{"compound": "polar orthorhombic (Pca21) ZrO2 with Al on 12.5% of the cation sites and Ta on 12.5% of the cation sites", "system": "zero external stress, one special quasi-random Zr24Al4Ta4O64 cell, domain-wall-free switching with interchange of the spacer and polar layers", "method": "LDA", "remark": "not checked against measurements", "total energy change on polarization reversal with the dopant configuration frozen [meV per formula unit]": 7.2, "spontaneous polarization Ps (half the switched charge along c) [μC/cm²]": 44.6}
{"compound": "amorphous InGaZnO4 with 6.9 OH per nm²", "system": "surface In atom (bonded to 5 O, and to Cl of the adsorbate; 1.2 Å below the adsorbate-free surface's top heavy atom) beside reacted TaCl5 (split into Cl4Ta (on In and O) and Cl (on Ga)), coverage 0.86 per nm²", "method": "r2SCAN ΔSCF on r2SCAN+rVV10 geometries", "remark": "its lab check passed, but had no case like this; one small patch, and a learned potential made the glass; the surface is metastable, as it has a lower form; other products may be lower", "In 3d5/2 binding energy shift relative to the substrate peak [eV]": 0.57, "initial-state In 3d5/2 chemical shift referenced to the substrate signal [eV]": 0.36, "final-state term of ΔEB(In 3d5/2) relative to the substrate peak [eV]": 0.21}
{"compound": "Al + Se system (two neutral atoms in free space)", "system": "lowest electronic state found, relative to the separated-atom limit", "method": "scalar-relativistic CCSD(T)", "remark": "not checked against measurements", "interatomic potential at 2 Å [eV]": -3.271}
{"compound": "P in place of one Mo atom 1.1 Å below the Si-terminated tetragonal MoSi2(112) surface", "system": "P relaxes off the site", "method": "BEEF-vdW on rescaled rev-vdW-DF2 geometries", "remark": "the same calculation in rev-vdW-DF2 missed its lab check on pure metals", "substitutional incorporation energy (P source: gaseous PH3 minus 3/2 H2, Mo sink: crystalline Mo) [eV]": 2.22, "energy change on moving the impurity to this site from an equivalent site 5.0 Å below the surface [eV]": -2.24}
{"compound": "beta-Si3N4", "system": "Si vacancy (V_Si), charge 0, spin 1, about Cs symmetry, nucleus: Si with 4 N at 1.70 to 1.74 Å, 1.7 Å from the atom with the most spin, mean of 2 alike", "method": "PBEsol on HSE06 geometries", "integrated spin magnetization in the atom's Voronoi volume [electrons]": 0.006}
{"compound": "(101)-oriented alpha-cristobalite SiO2 with 4.9 Q3 Si-OH surface sites per nm²", "system": "band of the O-H stretch of weakly hydrogen-bonded OH bonded to Si (the higher in wavenumber of 2 such; 2 modes per cell) at the reacting site after the step O-H* + HfCl4 → O-HfCl3* + HCl, lateral cell size 1.6 nm²", "method": "r2SCAN+rVV10", "remark": "such values missed their lab check in r2SCAN+rVV10; the product may have lower forms", "min. harmonic freq. in the band [cm⁻¹]": 3777, "ν̃_harm of the band's highest-wavenumber component [cm⁻¹]": 3783}
{"compound": "3C-SiC (F-43m) with As on 1.56% of the C sites (7.6×10²⁰ cm⁻³)", "system": "periodic array of neutral dopants, at the undoped r2SCAN lattice, no spin-orbit coupling", "method": "LAK on r2SCAN geometries", "remark": "not checked against measurements", "no. of mobile electrons per dopant atom": 1}
{"compound": "ferroelectric HfO2 (space group Pca2_1) with yttrium on 12.5% of the cation sites filling contiguous a-normal cation layers in succession and compensated by vacancies on 3.12% of the oxygen sites", "system": "unclamped Hf28Y4O62 supercell, homogeneous polarization inversion via centrosymmetric Pbcm, O shifting across the cation planes", "method": "HSE06 on r2SCAN+rVV10 geometries", "remark": "not checked against measurements", "ferroelectric switching barrier [meV per formula unit]": 189.4}
{"compound": "surface reaction [Co(CH3C(O)CHC(CH2)O)(acac)]_ad → [Co(acac)]_ad + [CH3C(O)CHC(CH2)O]_ad on the (0001) facet of Co", "system": "acac: acetylacetonate", "method": "harmonic transition-state theory on rev-vdW-DF2", "remark": "this method missed its lab check on barriers; no saddle, and the path may rise further", "log10 of the rate constant of the forward reaction in s⁻¹ at 200 °C": 6.0, "log10 of the rate constant of the forward reaction in s⁻¹ at 300 °C": 7.2, "log10 of the rate constant of the forward reaction in s⁻¹ at 400 °C": 8.1, "log10 of the site-normalized backward rate constant in s⁻¹ at unit coverages, 300 °C": 9.4}
{"compound": "Ge in place of one Ir atom 2.2 Å below the Ir(111) surface", "method": "r2SCAN+rVV10 on rescaled rev-vdW-DF2 geometries", "remark": "the same calculation in rev-vdW-DF2 missed its lab check on pure metals", "substitution energy of Ge for Ir relative to bulk Ge and bulk Ir [eV]": 0.14, "energy change on moving the impurity to this site from an equivalent site 4.4 Å below the surface [eV]": -0.39}
{"compound": "Al(C2H5)3 adsorbed on Al/Ni-terminated NiAl(110)", "method": "detailed balance with unit sticking on rev-vdW-DF2", "remark": "this method missed its lab check on binding energies", "lg(k_des/s⁻¹) at T = 200 °C": 6.4, "lg(k_des/s⁻¹) at T = 300 °C": 8.5, "lg(k_des/s⁻¹) at T = 400 °C": 9.9}
{"compound": "a-InGaZnO (In:Ga:Zn = 2:2:1)", "system": "O atom (neighbours Zn at 2.04 Å (which has 4 O), In at 2.06 Å (5 O), In at 2.25 Å (5 O), Zn at 2.27 Å (4 O); 2.63 Å from the defect) at interstitial H (charge -1; as H on metal; nearest metals Ga at 1.7 Å, Zn at 1.7 Å, In at 3.0 Å, Ga at 3.0 Å and In at 3.2 Å)", "method": "HSE06 on r2SCAN geometries", "remark": "such values missed their lab check; a learned potential made the glass; usually not the lowest form at this charge; includes a lasting rearrangement of the glass", "¹⁷O quadrupole coupling constant (C_Q) [MHz]": 2.93, "ηQ": 0.79}
{"compound": "self-trapped-hole peroxide state (q = +2) in a-In-Ga-Zn-O with In:Ga:Zn = 5:1:3", "system": "charge +2, as a peroxide ion, with O bonded to Zn at 2.11 Å, In at 2.29 Å, In at 2.40 Å, and O bonded to Zn at 1.92 Å, Zn at 1.99 Å", "method": "r2SCAN", "remark": "a learned potential made the glass; the holes would rather be in the valence band", "O–O bond distance [Å]": 1.503, "harmonic wavenumber of the highest localised defect vibration (host immobilised) [cm⁻¹]": 821, "Bader charge averaged over those O atoms [e]": -0.71}
{"compound": "HF-promoted aqueous Si–Cl hydrolysis in Si(SiH3)3–Cl (a model cluster for Si after halogen etching)", "system": "3 additional explicit H₂O, etchant at 1 mol L⁻¹, associative reaction path", "method": "LC-ωPBE-D3(BJ)/SMD//B3LYP-D4", "remark": "this method missed its lab check; the vibrations don't confirm a saddle", "Gibbs free energy of activation ΔG‡ at 25 °C for the greatest climb from the reactants or any previously reached minimum [kJ mol⁻¹]": 38.1, "base-10 logarithm of the per-bond Eyring rate in s⁻¹ at 25 °C and an etchant concentration of 1 mol L⁻¹": 6.1}
{"compound": "MoOCp adsorbed on Mo(110)", "method": "rev-vdW-DF2", "d_Mo–O of the adsorbed species [Å]": 2.07}
{"compound": "the gas-phase reaction Ga(NHMe)3 → GaH(NHMe)2 + HN=CH2", "method": "transition-state theory on r2SCAN-D4//PBE0-D3(BJ)", "remark": "not checked against measurements", "base-10 logarithm of the high-pressure limiting rate constant (in s⁻¹) at 200 °C": -7.7, "base-10 logarithm of the high-pressure limiting rate constant (in s⁻¹) at 300 °C": -4.1, "base-10 logarithm of the high-pressure limiting rate constant (in s⁻¹) at 400 °C": -1.5}